Calculated properties

Q: What does DFT (r2SCAN) give for an Au substitutional on Si (Au_{Si}) in β-trisilicon tetranitride (spin state with total moment 1 μB for defect charge 0 and 0 μB for defect charge -1) (remark: the spin is unsure; such barriers missed their lab check, and real ones can be far lower)?
A: The Marcus barrier for hole capture in charge state -1 is 0.04 eV.

Task: estimate the DD-r2SCAN result for a vacancy of Si next to interstitial O in diamond cubic Si [Fd-3m] (net spin 1 μB at charge +1 and 0 μB at charge 0) (remark: a lower electronic state was found; other motions may carry the capture; from an extrapolated curve; such barriers missed their lab check, and real ones can be far lower).
Answer: nonradiative electron capture barrier in the Marcus approximation, charge state +1 before capture 0.27 eV

Q: What does DFT (r2SCAN) give for a F interstitial defect (F_{i}) in monoclinic hafnium(IV) oxide (total magnetization (μB): 1 for q = 0, 0 for q = -1, metastable minimum for q = 0) (remark: from an extrapolated curve; such barriers missed their lab check, and real ones can be far lower)?
A: The nonradiative electron capture barrier in the Marcus approximation, charge state 0 before capture is 1.31 eV.

Task: estimate the DFT (r2SCAN) result for a Fe substitutional on In (Fe_{In}) in c-diindium trioxide (at the In site with 6 O neighbors (average distance 2.18 Å), spin moment 3 μB in the +2 charge state and 4 μB in the +1 charge state, with the +1 charge state in a metastable structure) (remark: a lower electronic state was found; the host also self-traps holes; from an extrapolated curve; such barriers missed their lab check, and real ones can be far lower).
Answer: Marcus barrier for hole capture in charge state +1 0.07 eV

Q: What does DFT (r2SCAN) give for a Rh substitutional on Zn (Rh_{Zn}) in ZnO (zinc monoxide) (spin state with total moment 2 μB for defect charge +1 and 3 μB for defect charge 0) (remark: one vibration describes it poorly; from an extrapolated curve; such barriers missed their lab check, and real ones can be far lower)?
A: The nonradiative electron capture barrier in the Marcus approximation, charge state +1 before capture is 0.10 eV, the classical hole-capture energy barrier from the crossing of the configuration-coordinate curves, initial charge 0 is 0.11 eV and the Marcus barrier for hole capture in charge state 0 is 0.11 eV.

Task: estimate the DFT (r2SCAN) result for a Ge substitutional on N (Ge_{N}) in AlN (aluminium nitride) (spin state with total moment 2 μB for defect charge +1 and 1 μB for defect charge 0) (remark: such barriers missed their lab check, and real ones can be far lower).
Answer: nonradiative electron capture barrier in the Marcus approximation, charge state +1 before capture 1.90 eV and Marcus barrier for hole capture in charge state 0 0.36 eV

Task: estimate the DFT (r2SCAN) result for a C substitutional on Si next to a missing Si atom (C_{Si}–V_{Si}) in zinc-blende Si0.5Ge0.5 (ordered compound, not a random alloy, M_tot(q = +1) = 1 μB, M_tot(q = 0) = 0 μB) (remark: the same atoms are lower as another defect; the spin is unsure; may be a broken-symmetry spin state; one charge would lose its carrier to a band; the carrier changes its orbital on the way; such barriers missed their lab check, and real ones can be far lower).
Answer: nonradiative electron capture barrier in the Marcus approximation, charge state +1 before capture 2.07 eV and Marcus barrier for hole capture in charge state 0 0.05 eV

Task: estimate the DD-r2SCAN result for a Li substitutional on Zn next to a missing In atom (Li_{Zn}–V_{In}) in InGaZnO4 (indium gallium zinc oxide) [No. 10] (ordered cation arrangement, at the In site with 6 O nearest neighbours, mean distance 2.19 Å, net magnetization 1 μB in charge state -1 and 2 μB in charge state -2, metastable structure in charge state -1) (remark: may be a broken-symmetry spin state; one charge is never the lowest (negative U); the carrier changes its orbital on the way; such barriers missed their lab check, and real ones can be far lower).
Answer: Marcus barrier for hole capture in charge state -2 0.02 eV

Q: What does DD-r2SCAN give for interstitial H next to interstitial N in 4H-SiC [P63mc] (net spin 1 μB at charge +1 and 0 μB at charge 0) (remark: such barriers missed their lab check, and real ones can be far lower)?
A: The nonradiative electron capture barrier in the Marcus approximation, charge state +1 before capture is 2.48 eV, the classical hole-capture energy barrier from the crossing of the configuration-coordinate curves, initial charge 0 is 0.04 eV and the Marcus barrier for hole capture in charge state 0 is 0.03 eV.

Task: estimate the HISS result for an In substitutional on Ga next to a missing N atom (In_{Ga}–V_{N}) in GaN (gallium mononitride) (spin state with total moment 1 μB for defect charge +2 and 0 μB for defect charge +1) (remark: such barriers missed their lab check, and real ones can be far lower).
Answer: nonradiative electron capture barrier in the Marcus approximation, charge state +2 before capture 2.14 eV, classical hole-capture energy barrier from the crossing of the configuration-coordinate curves, initial charge +1 0.03 eV and Marcus barrier for hole capture in charge state +1 0.04 eV

Task: estimate the HISS result for a vacancy of Ga in β-Ga2O3 [C2/m] (on the Ga site with 4 O neighbours at a mean 1.84 Å, net spin 1 μB at charge -2 and 0 μB at charge -3, in a metastable form at charge -3) (remark: one charge is never the lowest (negative U); an unsure charge correction; the host also self-traps holes; such barriers missed their lab check, and real ones can be far lower).
Answer: Marcus barrier for hole capture in charge state -3 0.47 eV

Q: What does HISS give for a Ca substitutional on Al (Ca_{Al}) in α-aluminum(III) oxide (spin state with total moment 1 μB for defect charge 0 and 0 μB for defect charge -1) (remark: the carrier changes its orbital on the way; such barriers missed their lab check, and real ones can be far lower)?
A: The Marcus barrier for hole capture in charge state -1 is 0.01 eV.